Calculated properties

According to RPBE, a (112)-oriented TaGa₃ surface (I4/mmm) (remark: on (112), next to Ta) has a dissociation barrier of adsorbed H₂ (RPBE) of 0.16 eV, an ETS for H₂ dissociation in RPBE of -0.41 eV and a DFT-RPBE energy of side-by-side H₂ dissociation products of -0.57 eV.
At the r2SCAN0 level, PbZrO₃ (Amm2) shows a formation energy of -2.72 eV/atom.
Measurements on Hf3Al2 (P42/mnm) find a density of 9.941 g/cm³ (X-ray). At the r²SCAN level, Hf₃Al₂ (P4/mbm) shows a calculated density of 9.98 g/cm3, an E_compound − E_competing phases of 47 meV/atom, a cohesion energy of 5.62 eV/atom and a density of states at the Fermi level of 0.83 per eV per atom.
At the a hydrogen-like model (on r2SCAN's band mass) level, interstitial Na in Sc2In4O9 (P-3c1) (remark: a hydrogen-like estimate) shows a defect donor level below the conduction band edge of 0.02 eV and a trap depth of the deepest defect level, relative to the nearest band edge of 0.02 eV.